Computed values

At the PBEsol level, In_4 on bare Si(100)-p(2×2) featuring buckled surface dimers, no passivation (most stable configuration found, no reaction with the surface) (remark: the same calculation in r2SCAN+rVV10 missed its lab check; the flat form isn't level) shows a per-atom dissociation energy of the supported cluster into isolated adatoms of 0.15 eV, a single-atom removal energy, referenced to an isolated adatom on the surface of -0.03 eV, a cohesive energy per atom of the adsorbed cluster, including its bonding to the surface, vs. free atoms (positive = bound) of 3.03 eV and a binding energy relative to separate adsorbed clusters of 2 and 2 atoms (positive if bound) of 0.55 eV.
According to r2SCAN+rVV10, a 1T-SnS2-monolayer-supported Ta2 cluster (lowest-energy isomer located, incl. any surface reaction) (remark: this method missed its lab check; it reacts with the surface, and a lower structure may well be missing; the program warned about an electronic state) has a per-atom dissociation energy of the supported cluster into isolated adatoms of 0.84 eV.
At the r2SCAN+rVV10 level, a 3-atom Ti cluster on Rh(111) (lowest form found, unreacted with the surface) (remark: this method missed its lab check; the slab's magnetism may be an artefact) shows a per-atom dissociation energy of the supported cluster into isolated adatoms of -0.22 eV, a ΔE per atom relative to bulk metal of -1.10 eV and a cohesive energy per atom of the adsorbed cluster, including its bonding to the surface, vs. free atoms (positive = bound) of 5.98 eV.
According to RPBE, a 5-atom In cluster on bare C54-TiSi2(001) (most stable configuration found, no reaction with the surface) (remark: the same calculation in r2SCAN+rVV10 missed its lab check; rests on an intact structure that is metastable against reacting with the surface; the thin slab distorts; the surface is metastable, as it has a lower form) has a per-atom dissociation energy of the supported cluster into isolated adatoms of 0.17 eV, a single-atom removal energy, referenced to an isolated adatom on the surface of 0.22 eV and a binding energy relative to separate adsorbed clusters of 3 and 2 atoms (positive if bound) of 0.15 eV.
At the rev-vdW-DF2 level, a 5-atom tin cluster adsorbed on the hydrogen-passivated 4H-SiC(0001) surface (one H per outermost Si) (most stable configuration found, no reaction with the surface) (remark: the same calculation in r2SCAN+rVV10 missed its lab check) shows a per-atom dissociation energy of the supported cluster into isolated adatoms of 2.09 eV, a single-atom removal energy, referenced to an isolated adatom on the surface of 2.66 eV and a binding energy relative to separate adsorbed clusters of 3 and 2 atoms (positive if bound) of 3.91 eV.
According to PBEsol, a cluster of 5 Sb atoms on the clean rutile TiO2(110) surface (most stable configuration found, no reaction with the surface) (remark: the same calculation in r2SCAN+rVV10 missed its lab check; depends on the slab's thickness) has a per-atom dissociation energy of the supported cluster into isolated adatoms of 1.15 eV, a single-atom removal energy, referenced to an isolated adatom on the surface of 1.34 eV, a cohesive energy per atom of the adsorbed cluster, including its bonding to the surface, vs. free atoms (positive = bound) of 2.76 eV and a binding energy relative to separate adsorbed clusters of 3 and 2 atoms (positive if bound) of 1.60 eV.
According to PBEsol, a 5-atom Nb cluster on Cu(100) (lowest form found, unreacted with the surface) (remark: the same calculation in r2SCAN+rVV10 missed its lab check) has a per-atom dissociation energy of the supported cluster into isolated adatoms of 1.89 eV, a single-atom removal energy, referenced to an isolated adatom on the surface of 1.58 eV, a ΔE per atom relative to bulk metal of 1.41 eV and a binding energy relative to separate adsorbed clusters of 3 and 2 atoms (positive if bound) of 1.89 eV.
According to r2SCAN+rVV10, a cluster of 2 Mo atoms on the bare GaN(10-10) surface (most stable configuration found, no reaction with the surface) (remark: this method missed its lab check; the intact adatom is only metastable) has a per-atom dissociation energy of the supported cluster into isolated adatoms of 0.96 eV and a single-atom removal energy, referenced to an isolated adatom on the surface of 1.92 eV.
According to RPBE, a 6-atom Co cluster on bare cubic TaN(100), distorted (lowest form found, unreacted with the surface) (remark: the same calculation in r2SCAN+rVV10 missed its lab check; the intact adatom is only metastable; a soft, vacancy-free slab, unlike the real crystal) has a per-atom dissociation energy of the supported cluster into isolated adatoms of 0.79 eV and a single-atom removal energy, referenced to an isolated adatom on the surface of 1.10 eV.
According to HSE06+D3(BJ)//r2SCAN+rVV10, Nb6 supported on trimethylsilylated α-cristobalite SiO2(101) with OSiMe3 and OH surface densities of 2.4 and 2.4 nm⁻², respectively (most stable configuration found, no reaction with the surface) (remark: the same calculation in r2SCAN+rVV10 missed its lab check; an atom lies within the surface; may include a change of the surface itself; rests on an intact structure that is metastable against reacting with the surface) has a per-atom dissociation energy of the supported cluster into isolated adatoms of 2.94 eV.
At the rev-vdW-DF2 level, Mn4 cluster adsorbed on monolayer MoS2 (most stable configuration found, no reaction with the surface) (remark: the same calculation in r2SCAN+rVV10 missed its lab check; rests on an intact structure that is metastable against reacting with the surface; its magnetic state differs between methods) shows a per-atom dissociation energy of the supported cluster into isolated adatoms of 0.88 eV and a single-atom removal energy, referenced to an isolated adatom on the surface of 1.52 eV.
At the rev-vdW-DF2 level, a 1T-PtSe2-monolayer-supported Re5 cluster (most stable configuration found, no reaction with the surface) (remark: the same calculation in r2SCAN+rVV10 missed its lab check; rests on an intact structure that is metastable against reacting with the surface) shows a per-atom dissociation energy of the supported cluster into isolated adatoms of 2.43 eV, a ΔE per atom relative to bulk metal of 3.15 eV and a cohesive energy per atom of the adsorbed cluster, including its bonding to the surface, vs. free atoms (positive = bound) of 4.93 eV.
According to HSE06+D3(BJ)//r2SCAN+rVV10, a supported Ni_6 cluster on NH2- and NH-covered β-Si3N4(10-10) (4.5 and 4.5 per nm², respectively) (most stable configuration found, no reaction with the surface) (remark: the same calculation in r2SCAN+rVV10 missed its lab check; may include a change of the surface itself; an atom lies within the surface; the program warned about an electronic state) has a per-atom dissociation energy of the supported cluster into isolated adatoms of 1.25 eV.
According to r2SCAN+rVV10, the Nb_5 cluster on the clean wurtzite ZnO(10-10) surface (most stable configuration found, no reaction with the surface) (remark: this method missed its lab check; a larger cell may hold a lower, longer shape; rests on an intact structure that is metastable against reacting with the surface; the flat form isn't level) has a per-atom dissociation energy of the supported cluster into isolated adatoms of 1.46 eV, a single-atom removal energy, referenced to an isolated adatom on the surface of 1.72 eV, a ΔE per atom relative to bulk metal of 1.87 eV, a cohesive energy per atom of the adsorbed cluster, including its bonding to the surface, vs. free atoms (positive = bound) of 4.89 eV and a binding energy relative to separate adsorbed clusters of 3 and 2 atoms (positive if bound) of 1.16 eV.
According to RPBE, Bi5 cluster on Ir(111) (most stable configuration found, no reaction with the surface) (remark: the same calculation in r2SCAN+rVV10 missed its lab check; a larger cell may hold a lower, longer shape) has a per-atom dissociation energy of the supported cluster into isolated adatoms of -0.20 eV, a single-atom removal energy, referenced to an isolated adatom on the surface of -0.36 eV, a cohesive energy per atom of the adsorbed cluster, including its bonding to the surface, vs. free atoms (positive = bound) of 3.44 eV and a binding energy relative to separate adsorbed clusters of 3 and 2 atoms (positive if bound) of -0.57 eV.